DFT results

Sc2Ni2Sb (P4/mbm, no. 127) by a learned potential, on a structure that the potential relaxed and DFT didn't => equilibrium volume V_0 from ML force field relaxation only (no DFT relaxation) 16.68 Å^3/atom, ΔE_f with both energy and relaxation from an ML potential instead of DFT -0.676 eV atom⁻¹, MLP-predicted formation energy with respect to competing phases for a structure relaxed by the MLP only, without DFT 125 meV atom⁻¹
K2CoGaO4 (C2, no. 5) by r2SCAN+U => total magnetic moment per atom 0.00 Bohr magnetons per atom
Ho3NiAl3Si2 (P-62m, no. 189) by PBE => atomic volume 18.7 Å^3/atom
Na4LiF5 (Imm2) by HSE06 => calculated lowest direct bandgap 8.88 eV
TlP (P21/c, no. 14) by r2SCAN+rVV10 => modulus of rigidity 7 GPa, modulus of elasticity in tension 19 GPa
CuHgSeI (P3m1, no. 156) by r2SCAN+rVV10 => density ρ 6.97 g/cm³, cohesive energy per atom 2.38 eV atom⁻¹
Li2AlMoO4 (P2/c, no. 13) by r2SCAN+U => enthalpy of formation -2.52 eV atom⁻¹
Ba3ZrTe5 (P63/mcm, no. 193) by PBE => atomic volume 34.8 Å^3/atom
Na2LiVO4 (I-4, no. 82) by r2SCAN => density ρ 2.70 g/cm³, ΔE vs. competing phases 16 meV atom⁻¹, cohesive energy per atom 4.87 eV atom⁻¹
Zn2(NH2)P (C2) by r2SCAN => atomic volume 14.2 Å^3/atom
SrLu2O4 (Cmcm, no. 63) by PBE => enthalpy of formation -3.27 eV atom⁻¹
K2LiGaF6 (Fm-3m, no. 225) by r2SCAN => enthalpy of formation -3.12 eV atom⁻¹